Computed values

According to r²SCAN, the (001) surface of Cu2MgSiS4 (I-42m) (ending in half a plane of Cu over 2 S) has a γ_surf of 0.4 J/m^2.
At the r²SCAN level, a neutral Zr vacancy in Zr2MnPd (P4/mmm) (Zr-rich) shows a defect formation energy of 2.1 eV.
At the r²SCAN+U level, the (0 1 0) facet of FeTeO3F (No. 14) (top layer F (out of O2F), then a half layer of Fe, Te, O, O2F, 2 O (out of O2F) and O) shows a γ_surf of 0.7 J/m^2.
According to HSE06, Sc vacancy in cubic Sc2O3 (Ia-3) (remark: the host may rearrange around v_Sc(+2); a lower state of v_Sc(+2) may be missing; another spin is within 0.1 eV) has a μ_spin(q = +2) of 1 μB.
At the r²SCAN level, C on S's site next to Cl on S's site in 2H-MoS2 (P63/mmc) shows a lowest calculated energy vs. the NN pair (charge -1, separation 4.44 Å) of 0.32 eV and a lowest calculated energy vs. the NN pair (charge -1, separation 4.77 Å) of 0.91 eV.
At the r²SCAN level, Cu_i migration in hexagonal lanthanum(III) oxide (1+ charge state) shows a migration energy for two-dimensional diffusion in the (0 0 1) plane of 0.29 eV and an upper limit of the migration energy for three-dimensional diffusion of 0.92 eV.
According to r²SCAN, a random solid solution of Zr2.25Nb0.75Zn3N (No. 227) has a ⟨dNN(Zr–N)⟩ of 2.25 Å and a ⟨dNN(Nb–N)⟩ of 2.19 Å.
At the r²SCAN level, the (1 0 0) facet of CoSi3P3 (No. 4) (top layer Si, then 2 P, Si and Si) shows a vacuum work function of 5.1 eV.
At the r²SCAN+rVV10 level, HgCd3Te4 (P-43m) shows a calculated VBM–CBM gap of 0.7 eV. Measurements on Cd0.75Hg0.25Te (alloy, F-43m) find an optical gap of 1.03 eV (film, electrodeposited, annealed at 300 C, optical absorption).
According to r²SCAN, the (10-11) facet of Rh3Y7 (No. 186) (top layer Rh, then 2 Y) has a vacuum work function of 3.1 eV.
At the HSE06 level, the (0 0 1) facet of GaMnBiO5 (No. 55) (top layer a half layer of Bi2O2, then MnO2, from the bulk band edges) shows an electron affinity (EA) of 3.1 eV.
At the r²SCAN level, the (0 1 0) facet of LiB13C2 (No. 74) (top layer a half layer of LiB, then B) shows a vertical relaxation of surface lithium (negative towards the centre of the slab) of -0.42 Å and a vertical relaxation of surface boron (negative towards the centre of the slab) of -0.41 Å.